According to DFT-PBEsol, BaLaIr<sub>2</sub>Ge<sub>6</sub> [Amm2] has a bulk modulus B<sub>0</sub> of 104 GPa.